Computed values

HfO<sub>2</sub> in space group Pca2₁ (No. 29), clamped to the polar phase's (001) plane at +3% biaxial strain, in its own lowest orientation / DFT (LDA) (remark: not checked against measurements) / energy relative to the polar Pca21 film: -20.5 meV per formula unit